Calculated properties

4H-SiC, Al-F pair (Al$_\text{Si}$–F$_\text{i}$), lowest-energy structure taken separately for each charge by hybrid DFT (HSE06) (remark: the pair may not be bound; not checked against measurements) → charge-state -2 relaxation volume, Fermi level pinned to the valence band edge 12.6 Å^3, relaxation volume in charge state -2 with the Fermi level at the conduction band minimum 11.8 Å^3, rate of change of the formation energy with equibiaxial tensile strain in (001), charge -2, Fermi level at the top of the valence band -250 meV/%, strain derivative of the defect formation energy for uniaxial stress along [100] (tensile strain positive), charge state -2, E$_F$ at the VBM, minimum over defect orientations -104 meV/%, maximum strain derivative of the defect formation energy over orientations, uniaxial tension along [100], charge state -2, Fermi level at the VBM -97 meV/%
monoclinic HfO2 in P21/c, Nb on Hf's site next to Sn on Hf's site, charge 0, spin 1/2, about C1 symmetry, nucleus: Hf with 7 O at 2.03 to 2.25 Å, 3.28 Å from the atom with the most spin by r2SCAN on HSE06 geometries → spin density integrated over the atom's Voronoi cell 0.000 electrons
unmodified nickel (111), ordered monolayer of the alkyne C12H5F17 (R-C≡CH → RCC* + ½ H2, R = 1H,1H,2H,2H-perfluorodecyl), grafting density 3.21 molecules/nm², 1 per simulation cell by r2SCAN+rVV10 on rev-vdW-DF2 geometries (remark: this kind of calculation missed its lab check; such changes were mostly too negative) → coating-induced work function change 0.11 eV
dissociation of adsorbed HCOOH to adsorbed HCO and OH on the Mo(110) surface with (CH$_3$)$_3$CN preadsorbed at a coverage of 1.7 nm⁻², supercell area of 1.75 nm² by r2SCAN+rVV10//rev-vdW-DF2 (remark: the same calculation in rev-vdW-DF2 missed its lab check on clean surfaces' barriers) → activation energy (E$_a$) relative to the adsorbed reactant state 0.27 eV, reverse activation energy relative to the separately adsorbed products 1.94 eV
substitutional Mn on the Ni site at the coincidence-site-lattice interface between Si-terminated NiSi$_2$(111) and Ti-terminated TiN(111), solute at the most open of the Ni sites, 0.88 nm² of interface per solute, matching 7:12 surface unit cells, rotated 10.9°, TiN at -2.8% and -2.8% strain by DFT (r2SCAN) (remark: not checked against measurements; an idealized interface, with no sites tried inside the TiN) → E$_{seg}$ vs. substitutional solute in bulk NiSi$_2$ (E$_{seg}$ < 0: segregation favored) 0.61 eV
low-cristobalite SiO$_2$(101) (single-silanol coverage: 4.9 nm⁻²), band of the rock of CH3 bonded to C (the 2nd highest in wavenumber of 5 such; 2 modes per cell) at the reacting site after the step O-HfCl3* + tBuOH → O-HfCl2(OtBu)* + HCl (earlier: HfCl4 binds at O-H and loses Cl as HCl), 1.6 nm² surface cell by rev-vdW-DF2 (remark: not checked against measurements; the product may have lower forms) → IR intensity per cell from the dynamic dipole normal to the surface 18 km/mol
theta-Al$_2$O$_3$, Si-Si pair (Si$_\text{Al}$–Si$_\text{Al}$), charge +1, spin 1/2, on the Al site with 4 O at a mean 1.77 Å and the Al site with 4 O at a mean 1.77 Å, about Cs symmetry, nucleus: O with 3 Al at 1.75 to 1.86 Å, 3.1 Å from the atom with the most spin by hybrid DFT (HSE06) (remark: this charge is never the stable one) → ¹⁷O HFC principal value A$_{ii}$ (lowest in magnitude) -18.6 MHz, ¹⁷O HFC principal value A$_{ii}$ (second largest in magnitude) -18.7 MHz, oxygen-17 hyperfine interaction tensor eigenvalue farthest from zero -29.0 MHz, core contribution to the ¹⁷O Fermi contact term 2.24 MHz
NH$_3$* on Al/Cu-terminated η2-CuAl(001), Miller indices in the b < c < a setting by r2SCAN+rVV10//rev-vdW-DF2 (remark: the same calculation in rev-vdW-DF2 missed its lab check on binding energies) → Gibbs adsorption energy within the harmonic approximation at 200 °C and 10 Pa -0.10 eV, Gibbs adsorption energy within the harmonic approximation at 300 °C and 10 Pa 0.12 eV, Gibbs adsorption energy within the harmonic approximation at 400 °C and 10 Pa 0.34 eV
CH$_2$OH adsorbed on the MeCp-precovered Rh(211) surface (1.7 MeCp/nm²), supercell area of 1.78 nm² by optB88-vdW//rev-vdW-DF2 (remark: the same calculation in rev-vdW-DF2 missed its lab check on clean surfaces; the layer has a lower arrangement that the search missed; the clean surface's cell may differ in width) → weakening of adsorption relative to the clean surface (positive if weaker) 0.06 eV
elementary step Ir(CH$_2$CH)* + * → Ir* + CH$_2$CH* on Ir(100) by RPBE//rev-vdW-DF2 → activation energy (E$_a$) relative to the adsorbed reactant state 0.66 eV
β-Si$_3$N$_4$, Si-H pair (Si$_\text{N}$–H$_\text{i}$), nitrogen site having 3 silicon neighbours, mean distance 1.74 Å, excess of spin-up over spin-down worth 1 μB at charge -1 and 0 μB at charge -2, charge -1 relaxed to a metastable form by HISS (remark: one charge is never the lowest (negative U); the pair isn't bound at some charges; such values missed their lab check) → emission FWHM at 0 K for electron capture in charge state -1 0.63 eV, PL band width W(0 K) for hole capture by the -2 state 0.53 eV
gas-phase oxidative addition RhCp(CO) + SiHCl3 → RhH(SiCl3)Cp(CO) by collision theory for hard spheres 5 Å across (remark: not checked against measurements; no saddle was found, and the real rate may be far lower; may be far slower at low pressure; a second search found a slower path, over a saddle) → log10 k$_∞$ at 100 °C (upper limit, k$_∞$ in cm³ molecule⁻¹ s⁻¹) -9.6, log10 k$_∞$ at 200 °C (upper limit, k$_∞$ in cm³ molecule⁻¹ s⁻¹) -9.6, log10 k$_∞$ at 300 °C (upper limit, k$_∞$ in cm³ molecule⁻¹ s⁻¹) -9.5, log10 k$_∞$ at 400 °C (upper limit, k$_∞$ in cm³ molecule⁻¹ s⁻¹) -9.5